DFT results

We ran DFT (r2SCAN) on PtAu3 (space group Pmmm, orthorhombic) and found that its density of states within about 0.2 eV of the Fermi level is 0.341 states/eV per atom, its mean Fermi velocity is 8.245 10⁵ m/s, its Drude plasma energy (mean over directions) is 6.672 eV and its resistivity times mean free path, ρλ (mean over directions) is 11.16 10⁻¹⁶ Ω m².
We ran DFT (PBEsol) on Sc2Rh6B (space group Fm-3m, cubic) and found that its volume is 14 Å³/atom.